Simulation summary

With r2SCAN, we obtain for MgCo$_{2}$IrC (P4/mmm) a modulus of the Co atomic spin moment with SO coupling of 1.39 μB.
With r2SCAN+rVV10, we obtain for KMnThSe$_{4}$ (P2$_{1}$/m) a modulus of the Mn atomic spin moment with SO coupling of 3.93 μB.
With r2SCAN, we obtain for Sc$_{4}$FePt (C2/c) a modulus of the Sc atomic spin moment with SO coupling of 0.29 μB and a modulus of the Fe atomic spin moment with SO coupling of 1.91 μB.
Calculations on RbAmTe$_{2}$ (R$\bar{3}$m) with r2SCAN+rVV10 yield a modulus of the Am atomic spin moment with SO coupling of 6.00 μB, a modulus of the Te atomic spin moment with SO coupling of 0.14 μB and a net μ$_{spin}$ (SOC) of 5.89 μB per formula unit.
Calculations on Fe$_{3}$Sb$_{4}$O$_{6}$F$_{6}$ (R3m) with r2SCAN+U yield a modulus of the Fe atomic spin moment with SO coupling of 3.48 μB.
With r2SCAN, we obtain for TlIrF$_{6}$ (R$\bar{3}$m) a modulus of the Ir atomic spin moment with SO coupling of 0.77 μB.
Calculations on K$_{2}$Sc$_{2}$NpS$_{6}$ (C2/m) with r2SCAN+rVV10 yield a modulus of the Np atomic spin moment with SO coupling of 2.75 μB.
With r2SCAN, we obtain for K$_{2}$BaPuF$_{8}$ (I$\bar{4}$m2) a modulus of the Pu atomic spin moment with SO coupling of 3.47 μB and a net μ$_{spin}$ (SOC) of 3.85 μB per formula unit.